Crystal & Symmetry & Method & Result \\
\hline
Mg$_{2}$HfSnO$_{6}$ & R3 & DFT (r2SCAN) & atomic volume 11.2 Å3/atom \\
C$_{16}$H$_{14}$MnN$_{8}$ & P2$_{1}$/c & r2SCAN+rVV10 & H 1s orbital occupancy per atom 0.6; hydrogen 1s band centre (filled states only, valence band top at zero) -6.42 eV \\
Mg2CoIr5B2 & P4/mbm & DFT (r2SCAN) & modulus of rigidity (G) 103 GPa; Young's modulus 271 GPa; Poisson's ratio 0.31; density 14.2 g/cm^3; bulk modulus B 236 GPa; elastic anisotropy (universal index) 0.41 \\
LaScRu & P4/nmm & DFT (r2SCAN) & average interband dielectric loss factor ε″ over the 800–2500 nm band 28 \\